Calculated properties

One impact of a neutral 35 eV Ar atom on molybdenum (110) with 0.5 monolayer of adsorbed oxygen in threefold hollow sites, forming a (2×1) superstructure (impact along the surface normal, aimed at 0.1 Å from the centre of the broadest gap between the top-lying atoms, b = 1.57 Å relative to Mo 0.1 Å below the top and b = 1.60 Å relative to Mo 0.1 Å below the top, slab at 0 K, depths from the host's highest atom, sign negative above it) was studied in r2SCAN molecular dynamics (remark: one trajectory, not a mean), where its gain in potential energy (at 36.5 fs) equals 17.49 eV, its gain in potential energy (at 51.4 fs) equals 18.69 eV, its gain in potential energy (at 74.4 fs) equals 20.09 eV, its gain in potential energy (at 104.3 fs) equals 21.58 eV, its gain in potential energy (at 132.5 fs) equals 23.27 eV and its gain in potential energy (at 159.8 fs) equals 19.52 eV. The recoil ejection of Hf from the surface of hydroxylated monoclinic HfO2(001), with 7.6 bridging OH per nm², then modified (OH replaced by F: 0.9 per nm²) (single MD trajectory, 17.22 eV outward normal recoil of Hf (5 Hf-O, 1 Hf-F surface bonds, depth 1.75 Å below the top atom), cell area 1.06 nm², 0 K) was studied in r2SCAN molecular dynamics (remark: may be off, as the trajectory didn't conserve energy well), where its gain in potential energy (at 135.95 fs) equals 10.09 eV, its gain in potential energy (at 174.29 fs) equals 10.21 eV, its gain in potential energy (at 211.62 fs) equals 11.57 eV and its gain in potential energy (at 248.35 fs) equals 12.12 eV.